DFT results

α-quartz SiO₂(10-10) surface with 7.6 vicinal silanols/nm², band of the O-H stretch of weakly hydrogen-bonded OH bonded to Si (one mode per cell) at the reacting site before the step O-H* + SiMe3(NMe2) → O-SiMe3* + HNMe2, A_cell = 1.3 nm² by PBEsol (remark: not checked against measurements; rough, from few k-points) → IR intensity per cell summed over both in-plane directions 850 km/mol
Ru(0001) with one fcc-bound H atom per top-layer Ru atom, surface Ru atom (bonded to 2 H and 9 Ru, and to Si of the adsorbate; 0.1 Å above the adsorbate-free surface's top heavy atom; one of 2 alike) beside intact adsorbed SiF2, coverage = 0.99/nm2 by r2SCAN+rVV10 (remark: a bond of the surface opens) → shortest Ru–H bond length 1.79 angstrom, maximum bond distance r_max(Ru–H) 1.80 angstrom, shortest Ru–Ru bond 2.66 angstrom, length of the longest ruthenium–ruthenium bond 2.76 angstrom, Ru(surface)-Si(adsorbate) bond distance 2.31 angstrom
Si/Ce co-substituted Pca2₁ Hf₀.₅Zr₀.₅O₂ (Si on 3.12% of cation sites, Ce on 3.12% of cation sites), zero external stress, single Hf₁₅Zr₁₅SiCeO₆₄ SQS cell, concerted ferroelectric switching by O migration across the cation layers via Pbcm by r²SCAN (remark: the same calculation in r2SCAN+rVV10 missed its lab check; real films switch at far lower fields) → Ec (intrinsic, max. path slope, forward) 25.8 MV/cm, Ec (intrinsic, max. path slope, backward) 19.3 MV/cm
Ir diffusion along the Σ5 (210)[001] symmetric tilt grain boundary in fcc Rh by RPBE (remark: the same calculation in r2SCAN missed its lab check) → Ir_Rh–V_Rh pair migration barrier along [1-20] 1.27 eV, Em of the Ir interstitial/interstitialcy along [001] 0.93 eV, Em of the Ir interstitial/interstitialcy along [1-20] 1.20 eV
β-Si₃N₄, C replacing Si by r²SCAN → off-centre displacement of the C atom at charge +1 0.69 angstrom
the reaction CH2CN* → CH2* + CN* on Hf/N-terminated HfN(100) by rev-vdW-DF2 (remark: this method missed its lab check) → Ea from the adsorbed reactant 1.57 eV
HCOOH(a) → HCO(a) + OH(a) on Mo(110) precovered with 4.5 × 10¹⁴ N(CH₃)₂/cm², lateral cell area: 1.12 nm² by r2SCAN+rVV10//rev-vdW-DF2 (remark: not checked against measurements; the layer rearranges into a higher form than its reference, and a lower one may exist) → energy of reaction with all species adsorbed separately -1.66 eV
cubic Y₂O₃ (#206), interstitial La atom, lowest-energy state along the hop path by r²SCAN (remark: not checked against measurements) → V_rel (q = +3, EF = VBM) 18.0 Å³, relaxation volume for q = +3, EF at the CBM 31.0 Å³
monoclinic Ga₂O₃, Se replacing O, charge +1, spin 1/2, on the O site with 3 Ga at a mean 1.91 Å, about C1 symmetry, nucleus: O with 4 Ga at 1.88 to 2.14 Å, 2.98 Å from the atom with the most spin by DD-PBE0 on HSE06 geometries (remark: this charge is never the stable one) → Fermi contact hyperfine coupling a_iso of ¹⁷O -15.7 MHz, anisotropic part b of the ¹⁷O hyperfine interaction (A∥ = a_iso + 2b) -4.89 MHz, e²qQ/h for ¹⁷O -1.98 MHz, spin density integrated over the atom's Voronoi cell 0.029 electrons
a-In–Ga–Zn–O with cation ratio In:Ga:Zn = 2:1:1, O atom (bonded to 4 In; 2.25 Å from the defect) at interstitial H (charge -1; as H on metal; nearest metals In at 1.8 Å, In at 2.1 Å, In at 2.8 Å, Ga at 3.1 Å and In at 3.2 Å) by r²SCAN (remark: such values missed their lab check; a learned potential made the glass; usually not the lowest form at this charge) → ¹⁷O C_Q 2.15 MHz, asymmetry parameter η of the electric field gradient tensor 0.34
Al/Nb co-substituted Pca2₁ HfO₂ (Al on 6.25% of cation sites, Nb on 6.25% of cation sites), ε = 0% (biaxial), (001) film, Hf₂₈Al₂Nb₂O₆₄ SQS supercell, uniform P reversal along the tetragonal-mediated path by r²SCAN (remark: not checked against measurements; the tetragonal structure is distorted) → energy of the switched state relative to the initial state, with the dopant sites unchanged 2.8 meV per formula unit, ½ΔP on switching, c-axis component 46.1 μC cm⁻²
intermediate minimum along the Sc-N bond cleavage of ScF₂(H₂O)-NHSc(OH)₂(H₂O) (a model cluster of ScN) by HF with H₃O⁺ in aqueous solution, 3 further explicit waters, etchant at 1 mol/L, its parts already together, a path on which the metal first binds the new group; at this point: with the bond whole and a new group other than water on the metal by B3LYP-D4/C-PCM → Sc–N distance to the leaving group 2.221 angstrom
isolated Zn(ads) at step B (triangular microfacet) of Hf(0001) by r2SCAN+rVV10 (remark: the slab's magnetism may be an artefact) → energy change on moving from the terrace to the foot of the step -0.502 eV
wurtzite GaN (P63mc), Mn on Ga's site next to Zn on Ga's site, charge 0, spin 3/2, about Cs symmetry by PBEsol on HSE06 geometries → N↑ − N↓ summed over all Ga atoms 0.14 electrons, N↑ − N↓ summed over all Mn atoms 2.70 electrons, N↑ − N↓ summed over all N atoms 0.16 electrons, N↑ − N↓ summed over all Zn atoms 0.00 electrons
clean Pt(111) surface, Ti atom (in C6H18N3Ti; bonded to 3 N, and to 3 Pt of the surface) of the adsorbed product of the step Ti(NMe2)4 → Ti(NMe2)3* + NMe2*, coverage = 0.94/nm2 by PBEsol ΔSCF on r2SCAN+rVV10 geometries (remark: not checked against measurements; the program warned about the relaxation's electronic state; the product may have lower forms; less sure for a transition metal in a compound) → core-level Ti 2p3/2 binding-energy shift (relative to Ti bonded to 4 N in gaseous Ti(NMe2)4, after adding the adsorbate-free surface's work function) 0.39 eV
Ge vacancy near the SiO₂/strained Si₀.₇₅Ge₀.₂₅(110) interface (in-plane lattice parameter of Si), Si₀.₇₅Ge₀.₂₅ side of interface 1, depth 2.8 Å, 4 Si first neighbours by TASK (remark: one site in one model; a nearby site is lower; a lower state of another sort isn't counted; includes a wider rearrangement of the stack; not converged with the cell's size; the same calculation in HSE06 missed its lab check) → effective correlation energy U (negative for negative-U behavior), charge state 0 1.14 eV, effective correlation energy U (negative for negative-U behavior), charge state -1 0.41 eV